* antipolar orthorhombic (Pbca) HfO2 with Sc on 6.25% of the cation sites and Nb on 6.25% of the cation sites, stress-free, one quasi-random Hf28Sc2Nb2O64 cell: r2SCAN (remark: not checked against measurements) smallest of the three pseudocubic lattice parameters 4.994 Å, length of the middle pseudocubic axis 5.054 Å, longest edge of the pseudocubic cell 5.219 Å
* O-deficient, Er-doped monoclinic Hf₀.₅Zr₀.₅O₂ (P21/c), 6.25% of cation sites holding Er and 1.56% of O sites empty for charge neutrality, unstressed, disorder represented by a single Hf₁₅Zr₁₅Er₂O₆₃ quasirandom cell: HSE06 (remark: not checked against measurements) smallest of the three pseudocubic lattice parameters 5.169 Å, length of the middle pseudocubic axis 5.195 Å, longest edge of the pseudocubic cell 5.332 Å
* polar orthorhombic (Pca21) Hf0.5Zr0.5O2 with Ti on 6.25% of the cation sites, clamped to the polar phase's (111) plane at +3% biaxial strain, in its own lowest orientation, one quasi-random Hf15Zr15Ti2O64 cell: LDA (remark: not checked against measurements) smallest of the three pseudocubic lattice parameters 5.037 Å, length of the middle pseudocubic axis 5.040 Å, longest edge of the pseudocubic cell 5.265 Å
* tetragonal P42/nmc HfO₂ with Sc and Nb substituting 3.12% and 3.12% of the cations, respectively, unstressed, disorder represented by a single Hf₃₀ScNbO₆₄ quasirandom cell: HSE06 (remark: not checked against measurements; the tetragonal cell is distorted, and is tetragonal only on average) smallest of the three pseudocubic lattice parameters 5.065 Å, length of the middle pseudocubic axis 5.093 Å, longest edge of the pseudocubic cell 5.230 Å
* tetragonal (P42/nmc) HfO2 with Ta on 12.5% of the cation sites and N on 6.25% of the anion sites, stress-free, one quasi-random Hf28Ta4O60N4 cell: PBEsol (remark: not checked against measurements; the tetragonal cell is distorted, and is tetragonal only on average) smallest of the three pseudocubic lattice parameters 5.051 Å, length of the middle pseudocubic axis 5.060 Å, longest edge of the pseudocubic cell 5.196 Å
* antipolar Pbca-ZrO₂ with 6.25% of the host cations replaced by yttrium and 1.56% of the oxygen sites left vacant to compensate, +2% biaxial strain relative to the polar phase's (001) plane, lowest-energy orientation for this phase, one Zr₃₀Y₂O₆₃ SQS cell: PBEsol (remark: not checked against measurements) smallest of the three pseudocubic lattice parameters 4.961 Å, length of the middle pseudocubic axis 5.167 Å, longest edge of the pseudocubic cell 5.371 Å
* Pbcn-phase HfO₂, 0% biaxial strain relative to the polar phase's (001) plane, lowest-energy orientation for this phase: LDA (remark: not checked against measurements) smallest of the three pseudocubic lattice parameters 4.977 Å, length of the middle pseudocubic axis 5.182 Å, longest edge of the pseudocubic cell 5.562 Å
* ZrO₂ in the tetragonal P42/nmc structure with Gd replacing 6.25% of the cations, charge-balanced by vacancies on 1.56% of the O sites, -3% biaxial strain relative to the polar phase's (001) plane, lowest-energy orientation for this phase, one Zr₃₀Gd₂O₆₃ SQS cell: LDA (remark: not checked against measurements) smallest of the three pseudocubic lattice parameters 4.891 Å, length of the middle pseudocubic axis 5.059 Å, longest edge of the pseudocubic cell 5.146 Å
* tetragonal (P42/nmc) Hf0.75Zr0.25O2 with Sr on 3.12% of the cation sites and compensating vacancies on 1.56% of the O sites, stress-free, one quasi-random Hf23Zr8SrO63 cell: PBEsol (remark: not checked against measurements; the tetragonal cell is distorted, and is tetragonal only on average) smallest of the three pseudocubic lattice parameters 5.089 Å, length of the middle pseudocubic axis 5.098 Å, longest edge of the pseudocubic cell 5.127 Å
* ZrO₂ in the tetragonal P42/nmc structure with Sr replacing 3.12% of the cations, charge-balanced by vacancies on 1.56% of the O sites, +3% biaxial strain relative to the polar phase's (111) plane, lowest-energy orientation for this phase, one Zr₃₁SrO₆₃ SQS cell: r2SCAN+rVV10 (remark: not checked against measurements; the tetragonal cell is distorted, and is tetragonal only on average) smallest of the three pseudocubic lattice parameters 5.166 Å, length of the middle pseudocubic axis 5.176 Å, longest edge of the pseudocubic cell 5.246 Å
* O-deficient, Gd-doped monoclinic HfO₂ (P21/c), 6.25% of cation sites holding Gd and 1.56% of O sites empty for charge neutrality, -2% biaxial strain relative to the polar phase's (001) plane, lowest-energy orientation for this phase, one Hf₃₀Gd₂O₆₃ SQS cell: r2SCAN (remark: not checked against measurements) smallest of the three pseudocubic lattice parameters 4.948 Å, length of the middle pseudocubic axis 5.162 Å, longest edge of the pseudocubic cell 5.401 Å
* O-deficient, Y-doped monoclinic Hf₀.₅Zr₀.₅O₂ (P21/c), 6.25% of cation sites holding Y and 1.56% of O sites empty for charge neutrality, +3% biaxial strain relative to the polar phase's (111) plane, lowest-energy orientation for this phase, one Hf₁₅Zr₁₅Y₂O₆₃ SQS cell: PBEsol (remark: not checked against measurements) smallest of the three pseudocubic lattice parameters 4.998 Å, length of the middle pseudocubic axis 5.158 Å, longest edge of the pseudocubic cell 5.343 Å
* monoclinic (P21/c) Hf0.5Zr0.5O2 with Mg on 3.12% of the cation sites and compensating vacancies on 1.56% of the O sites, clamped to the polar phase's (111) plane at +2% biaxial strain, in its own lowest orientation, one quasi-random Zr16Hf15MgO63 cell: LDA (remark: not checked against measurements) smallest of the three pseudocubic lattice parameters 4.911 Å, length of the middle pseudocubic axis 5.054 Å, longest edge of the pseudocubic cell 5.278 Å
* HfO₂ in the tetragonal P42/nmc structure with Al replacing 12.5% of the cations, charge-balanced by vacancies on 3.12% of the O sites, +2% biaxial strain relative to the polar phase's (111) plane, lowest-energy orientation for this phase, one Hf₂₈Al₄O₆₂ SQS cell: r2SCAN+rVV10 (remark: not checked against measurements; the tetragonal cell is distorted, and is tetragonal only on average) smallest of the three pseudocubic lattice parameters 5.054 Å, length of the middle pseudocubic axis 5.056 Å, longest edge of the pseudocubic cell 5.231 Å
* monoclinic (P21/c) Hf0.5Zr0.5O2 with La on 12.5% of the cation sites, Ce on 6.25% of the cation sites and compensating vacancies on 3.12% of the O sites, stress-free, one quasi-random Hf13Zr13La4Ce2O62 cell: r2SCAN+rVV10 (remark: not checked against measurements) smallest of the three pseudocubic lattice parameters 5.214 Å, length of the middle pseudocubic axis 5.275 Å, longest edge of the pseudocubic cell 5.349 Å
* tetragonal P42/nmc ZrO₂ with Y and W substituting 12.5% and 6.25% of the cations, respectively, unstressed, disorder represented by a single Zr₂₆Y₄W₂O₆₄ quasirandom cell: r2SCAN (remark: not checked against measurements; the tetragonal cell is distorted, and is tetragonal only on average) smallest of the three pseudocubic lattice parameters 5.116 Å, length of the middle pseudocubic axis 5.141 Å, longest edge of the pseudocubic cell 5.260 Å
* O-deficient, Tb-doped monoclinic ZrO₂ (P21/c), 6.25% of cation sites holding Tb and 1.56% of O sites empty for charge neutrality, unstressed, disorder represented by a single Zr₃₀Tb₂O₆₃ quasirandom cell: PBEsol (remark: not checked against measurements) smallest of the three pseudocubic lattice parameters 5.166 Å, length of the middle pseudocubic axis 5.217 Å, longest edge of the pseudocubic cell 5.325 Å
* polar orthorhombic (Pca21) HfO₂ with Si on 6.25% of the cation sites, -1% biaxial strain relative to the polar phase's (111) plane, lowest-energy orientation for this phase, one Hf₃₀Si₂O₆₄ SQS cell: PBEsol (remark: not checked against measurements) smallest of the three pseudocubic lattice parameters 4.967 Å, length of the middle pseudocubic axis 5.004 Å, longest edge of the pseudocubic cell 5.260 Å
* P42/nmc tetragonal Hf₀.₅Zr₀.₅O₂ containing 6.25% germanium on the metal sites, 0% biaxial strain relative to the polar phase's (111) plane, lowest-energy orientation for this phase, one Hf₁₅Zr₁₅Ge₂O₆₄ SQS cell: r2SCAN+rVV10 (remark: not checked against measurements) smallest of the three pseudocubic lattice parameters 5.043 Å, length of the middle pseudocubic axis 5.063 Å, longest edge of the pseudocubic cell 5.210 Å
* t-ZrO₂ (space group P42/nmc) with 12.5% Si placed in adjacent cation planes in turn, the planes perpendicular to b of the polar phase, Zr₂₈Si₄O₆₄ periodic cell, no epitaxial constraint, relaxed lattice: r2SCAN (remark: not checked against measurements) smallest of the three pseudocubic lattice parameters 5.004 Å, length of the middle pseudocubic axis 5.082 Å, longest edge of the pseudocubic cell 5.168 Å
* O-deficient, Pb-doped monoclinic ZrO₂ (P21/c), 9.38% of cation sites holding Pb and 4.69% of O sites empty for charge neutrality, unstressed, disorder represented by a single Zr₂₉Pb₃O₆₁ quasirandom cell: LDA (remark: not checked against measurements) smallest of the three pseudocubic lattice parameters 5.037 Å, length of the middle pseudocubic axis 5.230 Å, longest edge of the pseudocubic cell 5.241 Å
* 6.25 cat.% La-doped ZrO₂ in the m-phase (P21/c) with 1.56% of its O sites vacant for charge balance and the dopants progressively filling adjoining cation layers perpendicular to the b direction of the ferroelectric cell, Zr₃₀La₂O₆₃ periodic cell, no epitaxial constraint, relaxed lattice: r2SCAN+rVV10 (remark: not checked against measurements) smallest of the three pseudocubic lattice parameters 5.149 Å, length of the middle pseudocubic axis 5.263 Å, longest edge of the pseudocubic cell 5.297 Å
* tetragonal (P42/nmc) Hf0.5Zr0.5O2 with uncompensated vacancies on 3.12% of the O sites, clamped to the polar phase's (111) plane at 0% biaxial strain, in its own lowest orientation, one quasi-random Hf16Zr16O62 cell: r2SCAN+rVV10 (remark: not checked against measurements) smallest of the three pseudocubic lattice parameters 5.057 Å, length of the middle pseudocubic axis 5.057 Å, longest edge of the pseudocubic cell 5.186 Å
* HfO₂ in the tetragonal P42/nmc structure with In replacing 6.25% of the cations, charge-balanced by vacancies on 1.56% of the O sites, +2% biaxial strain relative to the polar phase's (111) plane, lowest-energy orientation for this phase, one Hf₃₀In₂O₆₃ SQS cell: r2SCAN (remark: not checked against measurements; the tetragonal cell is distorted, and is tetragonal only on average) smallest of the three pseudocubic lattice parameters 5.094 Å, length of the middle pseudocubic axis 5.116 Å, longest edge of the pseudocubic cell 5.238 Å